Computed values

| formula | case | method | remark | Bader charge of Mo (ground state) [e] | Bader charge of Mo (with the core hole, counting its charge) [e] | range of the initial-state Mo 3d5/2 shifts over the like atoms (highest less lowest) [eV] |
|---|---|---|---|---|---|---|
| Mo(110), with half a layer of O in threefold hollows (2×1) | surface Mo atom (bonded to O and 10 Mo, and to Cl of the adsorbate; 1.1 Å below the adsorbate-free surface's top heavy atom; one of 2 alike) beside reacted SiH2Cl2 (split into ClH2Si (on O) and Cl (on Mo)), coverage 0.89 per nm² | r²SCAN on r²SCAN+rVV10 geometries | other products may be lower | 0.48 | 0.04 | 0.06 |